a free-standing (100) slab of polar orthorhombic (Pca21) Hf0.5Zr0.5O2 with 6 cation layers (polar axis ∥ c, Hf–Zr alternating planes, 1×2 cell, bare, 2 In on Hf and 1 V_O per 51 Å² cell, dopants one cation layer beneath the surface at the lower-vacuum-level face (as found before doping)) was studied in r2SCAN on r2SCAN+rVV10 geometries (remark: not checked against measurements), where its In solution energy with bixbyite In2O3 as the In source and monoclinic HfO2 as the sink equals 0.723 eV per In and its Δ(ΔE_vac) on doping (higher minus lower vacuum-level face of the undoped film) equals -0.19 eV.
Within one-shot HSE06 on r2SCAN+rVV10 orbitals and geometries, a free-standing (110) film of 6 cation layers cut from rutile (P42/mnm) TiO2 (2×1 cell, bare, doped with 2 In for Ti and 1 O vacancy per 38 Å² cell, dopants in the middle layers) (remark: not checked against measurements) is found to have a solution energy (taking up bixbyite In2O3 and giving off rutile TiO2) of 1.217 eV per In.